Calculated properties

DFT (PBEsol) gives the band of the bend of CH bonded to two C and Hf (mixed with the C-C stretch of CH bonded to two C and Hf; the 4th highest in wavenumber of 6 such; 4 modes per cell) at the reacting site after the step O-H* + HfCp2Cl2 → O-Hf(C5H5)2Cl* + HCl on hydroxylated α-cristobalite SiO₂(101) (single silanols, 4.9 OH/nm²) (in-plane cell area of 1.6 nm²) (remark: not checked against measurements; the product may have lower forms) an IR intensity per cell from the dynamic dipole normal to the surface of 4.3 km/mol.